slab model of the monoclinic HfO2 (-111) surface (P21/c, free-standing, 5 cation layers), peroxide-type oxygen adsorption on both sides, 1 O per side per 44 Å² cell / r²SCAN+rVV10 (remark: not checked against measurements) / mean Bader charge of the cations in cation layer 1, counted inward from the surface and averaged over the two faces 2.63 e / mean Bader charge of the cations in cation layer 2, counted inward from the surface and averaged over the two faces 2.66 e / mean Bader charge of the cations in cation layer 3, counted inward from the surface and averaged over the two faces 2.65 e